Calculated properties

The (101) surface of HfCoNi (Imma, #74) was studied in r²SCAN, where its adsorption energy of C by r2SCAN equals 0.859 eV.
The (100) surface of delta′-dititanium nitride (slab: large) was studied in r²SCAN, where its adsorption energy of C by r2SCAN equals -0.97 eV.
Within r²SCAN, the (312) surface of CaNi₅Si₃ (Pnma, #62) (slab: large) is found to have an adsorption energy of C by r2SCAN of 1.95 eV, an adsorption energy of O by r2SCAN of -1.28 eV and an adsorption energy of C less that of O by r2SCAN of 3.23 eV.
Within r²SCAN, the (213̄1) surface of Sr₂Pt₇In₁₂ (P6̄, #174) (slab: large) is found to have an adsorption energy of C by r2SCAN of 3.665 eV.
Within r²SCAN, the (100) surface of NbMo (Pm-3m) (slab: large) is found to have an adsorption energy of C by r2SCAN of 0.70 eV, an adsorption energy of O by r2SCAN of -2.11 eV and an adsorption energy of C less that of O by r2SCAN of 2.814 eV.
Within r²SCAN, the (112̄0) surface of Co₄GaGe₃ (R3, #146) is found to have an adsorption energy of C by r2SCAN of 2.13 eV, an adsorption energy of CH3 by r2SCAN of 0.54 eV and an adsorption energy of C less that of CH3 by r2SCAN of 1.59 eV.
The (114) surface of Pd12GaBi3 (P4/mmm) was studied in r²SCAN, where its adsorption energy of C by r2SCAN equals 2.954 eV, its adsorption energy of CH3 by r2SCAN equals 0.76 eV and its adsorption energy of C less that of CH3 by r2SCAN equals 2.20 eV.
The (001) surface of Y₃Pd₁₂Bi (P4/mmm, #123) was studied in r²SCAN, where its adsorption energy of C by r2SCAN equals 1.204 eV, its adsorption energy of CH3 by r2SCAN equals 0.76 eV and its adsorption energy of C less that of CH3 by r2SCAN equals 0.44 eV.
Within r²SCAN, the (110) surface of Heusler Co₂ZrSn is found to have an adsorption energy of C by r2SCAN of 0.987 eV, an adsorption energy of CH3 by r2SCAN of -0.01 eV and an adsorption energy of C less that of CH3 by r2SCAN of 1.00 eV.
The (110) surface of Co2HfAl (Fm-3m) was studied in r²SCAN, where its adsorption energy of C by r2SCAN equals 1.086 eV, its adsorption energy of CH3 by r2SCAN equals 0.23 eV and its adsorption energy of C less that of CH3 by r2SCAN equals 0.85 eV.
The (110) surface of Co₂ZrAl (Fm3̄m, #225) was studied in r²SCAN, where its adsorption energy of C by r2SCAN equals 1.099 eV, its adsorption energy of CH3 by r2SCAN equals 0.21 eV and its adsorption energy of C less that of CH3 by r2SCAN equals 0.89 eV.
Within r²SCAN, YRh₃ (P6₃/mmc, #194) is found to have an adsorption energy of C by r2SCAN of 1.45 eV.
The (111) surface of NbFe3Ni12 (Im-3m) (slab: large) was studied in r²SCAN, where its adsorption energy of C by r2SCAN equals 2.04 eV, its adsorption energy of O by r2SCAN equals -1.30 eV and its adsorption energy of C less that of O by r2SCAN equals 3.35 eV.
Within r²SCAN, the (210) surface of orthorhombic MnNiSi is found to have an adsorption energy of C by r2SCAN of 3.15 eV.
Within r²SCAN, the (0001) surface of Fe4AlGe (P3m1) (slab: large) is found to have an adsorption energy of C by r2SCAN of 1.69 eV, an adsorption energy of O by r2SCAN of 0.24 eV and an adsorption energy of C less that of O by r2SCAN of 1.452 eV.
The (102) surface of CoNiAl2 (P4/mmm) was studied in r²SCAN, where its adsorption energy of C by r2SCAN equals 1.831 eV, its adsorption energy of CH3 by r2SCAN equals 0.42 eV and its adsorption energy of C less that of CH3 by r2SCAN equals 1.41 eV.